Simulation summary

| compound | system | method | remark | initial-state contribution to the Zn 1s binding energy shift from the average over Zn atoms in the defect-free film [eV] | defect-induced initial-state shift in the Zn 1s binding energy of the same atom [eV] |
|---|---|---|---|---|---|
| amorphous In-Zn oxide (In:Zn = 1:2) | Zn atom (bonded to 4 O; 3.71 Å from the defect) at interstitial H (charge +1; as a hydroxyl; nearest metals Zn at 2.4 Å, Zn at 2.4 Å, Zn at 2.5 Å, Zn at 2.6 Å and In at 2.8 Å) | r2SCAN meta-GGA | not checked against measurements; a learned potential made the glass; without the cell's charged background, about 0.2 eV higher per unit of positive charge; with the core hole its sign may differ | -0.10 | 0.02 |
| a-In-Zn-O (cation ratio In:Zn = 1:3) | Zn atom (bonded to 5 O; to 4 O without the defect; 3.59 Å from the defect) at interstitial H (charge -1; as H on metal; nearest metals Zn at 1.6 Å, Zn at 1.7 Å, Zn at 2.8 Å, Zn at 3.1 Å and Zn at 3.2 Å) | r2SCAN meta-GGA | not checked against measurements; a learned potential made the glass; usually not the lowest form at this charge; includes a lasting rearrangement of the glass; without the cell's charged background, about 0.2 eV higher per unit of positive charge; with the core hole its sign may differ | 0.31 | -0.14 |
| a-Ga-Zn-O (cation ratio Ga:Zn = 1:5) | Zn atom (neighbours O at 1.94, 1.95 and 2.01 Å; H at 1.61 Å; nearest metal Zn at 2.93 Å; 1.61 Å from the defect) at interstitial H (charge -1; as H on metal; nearest metals Zn at 1.6 Å, Ga at 1.7 Å, Ga at 3.1 Å, Zn at 3.2 Å and Zn at 3.4 Å) | r2SCAN meta-GGA | not checked against measurements; a learned potential made the glass; usually not the lowest form at this charge; without the cell's charged background, about 0.2 eV higher per unit of positive charge; with the core hole its sign may differ | 0.31 | -0.05 |
| a-In-Zn-O (cation ratio In:Zn = 1:5) | Zn atom (bonded to 4 O; 3.78 Å from the defect) at interstitial H (charge -1; as a hydroxyl; nearest metals Zn at 2.4 Å, Zn at 2.4 Å, In at 2.6 Å, Zn at 2.7 Å and In at 2.9 Å) | r2SCAN meta-GGA | not checked against measurements; a learned potential made the glass; it may ionize in a larger cell; metals trap two of the electrons, and in HSE06 such forms are almost never as stable as charge +1; without the cell's charged background, about 0.2 eV higher per unit of positive charge; with the core hole its sign may differ | -0.07 | 0.12 |
| amorphous phase of In-Ga-Zn-O with 1:1:2 cation stoichiometry | Zn atom (bonded to 4 O; 3.31 Å from the defect) at interstitial H (charge +1; as a hydroxyl; nearest metals Ga at 2.5 Å, Zn at 2.6 Å, Ga at 2.7 Å, In at 2.7 Å and In at 2.8 Å) | r2SCAN meta-GGA | not checked against measurements; a learned potential made the glass; includes a lasting rearrangement of the glass; without the cell's charged background, about 0.2 eV higher per unit of positive charge; with the core hole its sign may differ | 0.12 | -0.01 |
| amorphous Ga-Zn oxide (Ga:Zn = 1:1) | Zn atom (neighbours O at 1.94, 1.97 and 2.03 Å; H at 1.72 Å; nearest metal Ga at 2.76 Å; 1.72 Å from the defect) at an O vacancy holding one H (charge +1; as H on metal; the missing O was bonded to 1 Ga and 3 Zn; nearest metals Zn at 1.9 Å, Zn at 1.9 Å, Ga at 2.0 Å, Zn at 2.4 Å and Zn at 3.7 Å) | r2SCAN meta-GGA | not checked against measurements; a learned potential made the glass; without the cell's charged background, about 0.2 eV higher per unit of positive charge; with the core hole its sign may differ | 1.08 | 0.78 |